Calculated properties

Q: What does MACE-MPA-0 (machine-learned potential) give for trigonal Ge4SiSn7 (#156) ((0001) plane strained biaxially by +1.6%)?
A: The volume is 30 Å³ per atom.

Task: estimate the r2SCAN meta-GGA result for LaRu2SiAs (I4mm) (+0.5% biaxial strain in the (001) plane).
Answer: volume 18 Å³ per atom